DFT results

GGA-PBEsol gives a neutral Pd vacancy (V_Pd) in CsCl-type PdAl (in the palladium-rich limit) a formation energy E_f of 1.69 eV.
r²SCAN predicts that a neutral O vacancy (V_O) in bilayer ruthenate Ca3Ru2O7 (in the oxygen-rich limit) has a formation energy E_f of 3.94 eV.
r2SCANh predicts that a neutral N vacancy (V_N) in Ti2SiN (P6_3/mmc, #194) (in the nitrogen-rich limit) has a formation energy E_f of 4.26 eV.
r2SCAN+U gives a neutral O vacancy (V_O) in ZnNiGe2O6 (C2/c, #15) (in the oxygen-rich limit) a formation energy E_f of 3.63 eV.